DFT-r2SCAN run on 3C-SiC in F-43m, Li on C's site, charge +1, 2 unpaired electrons, Li relaxed off the site, like an interstitial beside a vacancy (remark: rough, as a distortion around the defect is nearly unstable) finished: stretching force constant between Li and Si (the 7th nearest Si among the neighbors of Li and of its starting site) = 0.1 eV/Å²